Simulation summary

a Si dangling bond (backed by three N) near the interface of SiO2 on Si3N4 (model 2), 2.4 Å into the amorphous Si3N4 from interface 2 | DFT-HSE06 (remark: one site in one model; this method missed its lab check) | +1/0 trap level above the valence band edge of amorphous Si3N4: 1.12 eV | E_CBM(a-Si3N4) − ε(+1/0): 3.33 eV | +1/0 trap level above the valence band edge of amorphous SiO2: 3.73 eV | E_CBM(a-SiO2) − ε(+1/0): 3.74 eV | 0/-1 trap level above the valence band edge of amorphous Si3N4: 2.55 eV | E_CBM(a-Si3N4) − ε(0/-1): 1.89 eV